Calculated properties

- bare hexagonal La2O3(0001), C atom (bonded to 3 H and C) of intact adsorbed EtSH, coverage 0.83 per nm²: PBEsol ΔSCF on r2SCAN+rVV10 geometries (remark: not checked against measurements; at best metastable, as a reacted form is lower; a little less sure, as it converged slowly) core-level C 1s binding-energy shift (relative to C bonded to 3 H and C in gaseous EtSH) -0.91 eV
- 2×1 reconstruction of the clean Si(001) surface, reaction SnH4(g) → SnH3* + H* (dissociative adsorption) at neighbouring atoms of two dimers in one row (bare Ge and bare Ge), surface supercell of 2.36 nm²: HSE06-D3(BJ)//r2SCAN+rVV10 (remark: r2SCAN+rVV10 missed its lab check on barriers; a barrierless path may exist; a state with two lone dangling bonds may have a lower, spin-polarized form) activation barrier (from the adsorbed state) 0.42 eV
- orthorhombic Si2CN4 (silicon carbodiimide nitride) [Aea2], Ti_i: G0W0@r2SCAN + r2SCAN relaxation energies (remark: a lower state may be missing; less sure for a partly filled d or f shell; a charge may not be stable; an unsure finite-size correction; the carriers may be the host's own; the host's gap may be too narrow; not converged with the cell's size; not checked against measurements) transition level above valence band (-2/-3) 6.51 eV
- bare Cu(111), Si atom (bonded to N and 3 C) of intact adsorbed SiMe3(NH2), coverage 1.14 per nm²: RPBE ΔSCF on r2SCAN+rVV10 geometries (remark: not checked against measurements; the hole is probably overscreened in this small cell) core-level Si 2p3/2 binding-energy shift (relative to Si bonded to N and 3 C in gaseous SiMe3(NH2), after adding the adsorbate-free surface's work function) -0.18 eV
- a-InGaZnO (In:Ga:Zn = 2:3:1), O vacancy with one H 2.3 Å away (charge 0; as H on metal; the missing O was bonded to 2 In and 1 Ga; the metals nearest to the vacant site are Ga at 1.7 Å, In at 1.8 Å, In at 2.5 Å, Ga at 2.9 Å and Zn at 3.1 Å): r2SCAN meta-GGA (remark: not checked against measurements; a learned potential made the glass; this form is never the stable one in HSE06) standard deviation of the whole ESR pattern from In, Ga and H hyperfine splittings 142.1 mT, standard deviation of the whole ESR pattern from In, Ga and H hyperfine splittings (without the nucleus that adds most) 49.2 mT, participation ratio of the spin (as a share of a cell of about 170 atoms) 0.059
- tetragonal NbP (niobium phosphide) [I41md], substrate-free layer, 0.66 nm thick, parallel to the (112) plane, asymmetric slab of 6 atomic layers, ordered Cl adlayer of 3.4 atoms/nm² on the Nb-terminated top surface, T = 300 K, transport along [11-1]: PBEsol on rescaled r2SCAN geometries (remark: not checked against measurements; functionals differ widely on its moments) ballistic conductance per width (Fermi level shifted by -0.2 eV) 1.82 G₀/nm, ballistic conductance per width (Fermi level shifted by -0.1 eV) 1.93 G₀/nm, ballistic conductance per width (Fermi level shifted by +0.1 eV) 2.73 G₀/nm, ballistic conductance per width (Fermi level shifted by +0.2 eV) 1.91 G₀/nm
- aqueous-phase deprotonation step [Sn(C3H2O4)(OH)2(H2O)2] → [Sn(C3H2O4)(OH)3(H2O)]⁻ + H⁺, ligand, in any protonation state: malonate: ωB97M-V/SMD//B3LYP-D4 with no outer waters and a literature proton hydration energy (remark: this method missed its lab check; the method's mean absolute error on like measurements is 4.1 log units) pKa at 25 °C -1.4, standard Gibbs energy of reaction at 25 °C -8.2 kJ/mol
- cubic Rh (rhodium metal) [Fm-3m], Zn randomly substituted for Rh, N_defects/N_sites = 5.8/100: GGA-PBEsol shortest distance from Zn to the nearest Zn 2.68 Å, shortest distance from Zn to the nearest Rh 2.64 Å, shortest distance from Rh to the nearest Rh 2.64 Å
- amorphous InGaZnO4, reaction In-O + H2S → In-SH + H-O of one molecule with one In-O bond, at one 2.12 Å bond picked as typical, with the attacked In bonded to 5 O, and the leaving O to 4 In at angles of 90°, 99° and 117° to the bond: r2SCAN+rVV10 (remark: barely checked against measurements; a learned potential made the glass; other bonds change too; probably about 0.2 eV too low, to judge by coupled cluster on molecules; the search is unsure in glasses with a metal; the attacked bond doesn't fully break) transition-state energy (relative to the free gas and the empty glass) 3.83 eV
- monoclinic BiSbTe3 [P2/m], I_Te, ordered alloy, Wyckoff 2n, coordinated by 1 Sb and 2 Bi at an average distance of 3.04 Å: r2SCAN+rVV10 with HSE06 band edges + a hydrogenic model with r2SCAN's band mass (remark: an unsure finite-size correction; spin-orbit coupling matters here, and is left out; this method missed its lab check) transition level above valence band (+1/0) 0.60 eV, transition level below conduction band (+1/0) 0.00 eV
- amorphous In-Zn mixed oxide with a molar In-to-Zn ratio of 2:1, O atom (bonded to 2 In and 2 Zn; 3.29 Å from the defect) at an O vacancy holding one H (charge -1; as H on metal; the missing O was bonded to 2 In and 2 Zn; nearest metals Zn at 1.8 Å, In at 1.8 Å, Zn at 2.3 Å, In at 2.3 Å and Zn at 3.3 Å): LAK on r2SCAN geometries (remark: such values missed their lab check; a learned potential made the glass; the structure isn't a minimum in HSE06; it may ionize in a larger cell; metals trap two of the electrons, and in HSE06 such forms are almost never as stable as charge +1; the sign means little, as η is near 1) quadrupole coupling C_Q of ¹⁷O -1.01 MHz
- a-InGaZnO (In:Ga:Zn = 1:3:6), Zn atom (neighbours O at 1.93, 2.07 and 2.17 Å; H at 1.59 Å; nearest metal Ga at 2.72 Å; 1.59 Å from the defect) at an O vacancy with one H 2.3 Å away (charge 0; as H on metal; the missing O was bonded to 1 Ga and 2 Zn; the metals nearest to the vacant site are Ga at 1.7 Å, Zn at 1.8 Å, Zn at 2.2 Å, Zn at 2.6 Å and Ga at 3.2 Å): HSE06 on r2SCAN geometries (remark: a learned potential made the glass; this form is never the stable one in HSE06) net s spin on the atom (in its PAW sphere) -0.004 electrons, net p spin on the atom (in its PAW sphere) 0.020 electrons, net d spin on the atom (in its PAW sphere) 0.026 electrons
- wurtzite AlN [P63mc], Li on Al's site next to Sc on Al's site, charge -1, spin 1/2, about Cs symmetry, nucleus: Al with 4 N at 1.85 to 1.91 Å, 1.85 Å from the atom with the most spin, mean of 2 alike: DD-PBE0 on HSE06 geometries quadrupole coupling eQVzz/h of ²⁷Al 5.21 MHz, net spin on the atom (in its Voronoi cell) -0.002 electrons
- bare GaAs(110), reaction N2H4 → NHNH2* + H* (dissociative adsorption), 1.35 nm² cell: ωB97M-V//r2SCAN+rVV10 (remark: not checked against measurements) adsorption energy before reaction (negative if bound) -1.41 eV, reaction energy (from the separated reactants to the product) -0.51 eV
- reaction of AlH(CH3)2 with CH3SH to form AlH(CH3S)(CH3) and CH4 in the gas phase: PBE0-D3(BJ)//ωB97X-D3(BJ) reaction enthalpy at 298 K -116.0 kJ/mol
- ReCoB [Pnma]: GGA-PBEsol (remark: not checked against measurements; the lattice has imaginary phonons at 295 K in one or more functionals) product ρλ of resistivity and mean free path (constant mean free path, along a) 23.4 ×10⁻¹⁶ Ω m², product ρλ of resistivity and mean free path (constant mean free path, along b) 8.65 ×10⁻¹⁶ Ω m², product ρλ of resistivity and mean free path (constant mean free path, along c) 18.5 ×10⁻¹⁶ Ω m², product ρλ of resistivity and mean free path (constant mean free path, averaged over directions) 14.1 ×10⁻¹⁶ Ω m²